Computed values

- 2H-AlN, Mg atom occupying an Al lattice site (MgAl): HSE06 (remark: shallow levels aren't counted) highest charge state in which the defect is stable 0 e, lowest stable net charge -1 e
- Eu₀.₀₈₃Bi₁.₉₁₇Te₃ (#166), chemically disordered alloy: r2SCAN+rVV10 cell volume per atom 35 Å³/atom